Calculations on the gas-phase oxidative addition Rh(EtCp) + CH3CH2I → Rh(C2H5)(EtCp)I with ωB97X-D3(BJ) yield a Hirshfeld atomic charge on rhodium in reactant 1 of 0.23 e, a separation between the C and I atoms of the second reactant's reacting bond of 2.13 Å, a second-reactant Mayer bond order for the C–I bond that undergoes reaction of 1.03 and a partial atomic charge (Hirshfeld) on the reacting carbon of the second reactant of -0.08 e. Calculations on the gas-phase oxidative addition Rh(EtCp) + CH4 → RhH(EtCp)(CH3) with ωB97X-D3(BJ) yield a Hirshfeld atomic charge on rhodium in reactant 1 of 0.23 e, a separation between the C and H atoms of the second reactant's reacting bond of 1.10 Å, a second-reactant Mayer bond order for the C–H bond that undergoes reaction of 1.00 and a Hirshfeld charge of the carbon atom in the second reactant of -0.17 e.